r2SCAN+rVV10 run on rearranged form of bare C54-TiSi2(001), after adsorbing 11.5 Br per nm², 1.57 nm² cell (remark: a rebuilt layer, which a real surface needn't reach) finished: electronic work function = 5.27 eV, work-function difference, modified minus unmodified surface = 0.77 eV
RPBE//r2SCAN+rVV10 run on CoSi2(111) with Si–Co–Si trilayer termination and 24.6 O atoms nm⁻² adsorbed on the initially clean surface, 1.10 nm² cell (remark: a rebuilt layer, which a real surface needn't reach; the slab may be too thin) finished: electronic work function = 5.02 eV, work-function difference, modified minus unmodified surface = -0.03 eV
rev-vdW-DF2 run on NH3-covered Al/Ru-terminated RuAl(110), 1.01 nm² cell finished: φ (coverage 7.9 nm⁻²) = 2.62 eV, average net Bader charge on each adsorbate at 7.9 nm^-2 = -0.06 e
RPBE on rescaled r2SCAN geometries run on TaP in I4_1md, free-standing (001) slab, 0.57 nm thick,, 4 atomic layers, unlike faces with the top one Ta-terminated, with 9 F atoms/nm² adsorbed in an ordered layer on the top face (remark: this method missed its lab check on elements' work functions) finished: work function Φ averaged over both faces = 5.27 eV
RPBE on rescaled r2SCAN geometries run on TaN in Fm-3m, free-standing (100) slab, 1.32 nm thick,, 6 atomic layers (remark: this method missed its lab check on elements' work functions) finished: workfunction ϕ = 2.97 eV
r2SCAN run on HfN in Fm-3m, free-standing 1.35 nm thick (100) film, 6 atomic layers (remark: this method missed its lab check on elements' work functions) finished: workfunction ϕ = 2.09 eV
RPBE on rescaled r2SCAN geometries run on Ru2Al3 in I4/mmm, free-standing (110) slab, 0.87 nm thick,, 4 atomic layers (remark: this method missed its lab check on elements' work functions) finished: workfunction ϕ = 4.43 eV
r2SCAN run on Au in Fm-3m, free-standing 0.71 nm thick (111) film, 3 atomic layers, with 6.8 Cl atoms/nm² adsorbed in an ordered layer on the top face (remark: this method missed its lab check on elements' work functions) finished: work function Φ averaged over both faces = 5.77 eV
r2SCAN run on TaC in Fm-3m, free-standing (111) slab, 1.93 nm thick,, 15 atomic layers, both faces Ta-terminated (remark: this method missed its lab check on elements' work functions) finished: workfunction ϕ = 4.86 eV
RPBE on rescaled r2SCAN geometries run on ZrN in Fm-3m, free-standing (100) slab, 2.29 nm thick,, 10 atomic layers (remark: this method missed its lab check on elements' work functions) finished: workfunction ϕ = 2.13 eV
rev-vdW-DF2 run on Al(CH3) adsorbed on Rh(100), 1.16 nm² cell (remark: lies above a mixture of thinner and denser layers in rev-vdW-DF2) finished: φ (coverage 3.4 nm⁻²) = 5.03 eV, average net Bader charge on each adsorbate at 3.4 nm^-2 = 1.24 e, φ (coverage 5.2 nm⁻²) = 5.00 eV, average net Bader charge on each adsorbate at 5.2 nm^-2 = 1.23 e
r2SCAN+rVV10 run on O/Ag(111) with 1.2 O atoms nm⁻² adsorbed on the originally clean surface, 0.86 nm² cell (remark: this method missed its lab check on level shifts) finished: electronic work function = 4.89 eV, work-function difference, modified minus unmodified surface = 0.38 eV
r2SCAN+rVV10 run on initially bare Ru(10-10), after adsorbing 6.5 Cl per nm², 0.92 nm² cell (remark: r2SCAN+rVV10's magnetism here may be an artefact; this method missed its lab check on level shifts) finished: electronic work function = 5.09 eV, work-function difference, modified minus unmodified surface = 0.23 eV
r2SCAN run on HfSi2 in Cmcm, free-standing 0.97 nm thick (010) film, 6 atomic layers, both faces Si-terminated and cut 2.10 Å above the next Hf layer (remark: this method missed its lab check on elements' work functions) finished: workfunction ϕ = 5.38 eV
RPBE//r2SCAN+rVV10 run on N/Ir(100) with 13.6 N atoms nm⁻² adsorbed on the originally clean surface, 1.18 nm² cell (remark: a rebuilt layer, which a real surface needn't reach; r2SCAN+rVV10 missed its lab check on level shifts) finished: electronic work function = 5.29 eV, work-function difference, modified minus unmodified surface = -0.11 eV
RPBE//r2SCAN+rVV10 run on initially bare Mo(100), after adsorbing 10.1 Br per nm², 0.79 nm² cell (remark: r2SCAN+rVV10 missed its lab check on level shifts; r2SCAN+rVV10's magnetism here may be an artefact) finished: electronic work function = 4.45 eV, work-function difference, modified minus unmodified surface = 0.54 eV
PBEsol on rescaled r2SCAN geometries run on Re in P6_3/mmc, free-standing (10-10) slab, 3.11 nm thick,, 26 atomic layers, both faces Re-terminated and cut 0.80 Å above the next layer (remark: this method missed its lab check on elements' work functions) finished: workfunction ϕ = 4.80 eV
r2SCAN run on OsSi in Pm-3m, free-standing (110) slab, 0.62 nm thick,, 3 atomic layers (remark: this method missed its lab check on elements' work functions) finished: workfunction ϕ = 5.05 eV
r2SCAN run on AuAl2 in Fm-3m, free-standing (100) slab, 1.1 nm thick,, 7 atomic layers, both faces Al-terminated (remark: this method missed its lab check on elements' work functions) finished: workfunction ϕ = 4.38 eV
r2SCAN on rescaled PBEsol geometries run on Pt in Fm-3m, free-standing 1.13 nm thick (111) film, 5 atomic layers, with 7.5 N atoms/nm² adsorbed in an ordered layer on the top face (remark: this method missed its lab check on elements' work functions) finished: work function Φ averaged over both faces = 6.05 eV
rev-vdW-DF2 run on adlayer of acac on Al/Cu-terminated θ-CuAl2(101), 1.88 nm² cell, acac: acetylacetonate finished: φ (coverage 0.5 nm⁻²) = 3.90 eV, average net Bader charge on each adsorbate at 0.5 nm^-2 = -1.01 e, φ (coverage 1.1 nm⁻²) = 3.44 eV, average net Bader charge on each adsorbate at 1.1 nm^-2 = -1.03 e, φ (coverage 1.6 nm⁻²) = 3.10 eV, average net Bader charge on each adsorbate at 1.6 nm^-2 = -1.05 e
r2SCAN run on PdSi in Pnma, free-standing (010) slab, 0.17 nm thick,, 1 atomic layer (remark: this method missed its lab check on elements' work functions; as cut, the layer is separate chains rather than a bonded sheet; partly reconstructed from the ideal cut) finished: workfunction ϕ = 4.70 eV
PBEsol on rescaled r2SCAN geometries run on Os2Al3 in I4/mmm, free-standing 0.36 nm thick (101) film, 6 atomic layers, both faces Al-terminated and cut 0.59 Å above the next Al layer (remark: this method missed its lab check on elements' work functions) finished: workfunction ϕ = 3.67 eV
PBEsol on rescaled r2SCAN geometries run on VSi2 in P6_222, free-standing (0001) slab, 1.48 nm thick,, 7 atomic layers (remark: this method missed its lab check on elements' work functions) finished: workfunction ϕ = 4.17 eV